Simulation summary

When HfAl2SrO6 in I-42m is calculated with PBE+U, the harmonic mean of the directional hole effective masses is 0.994 m₀.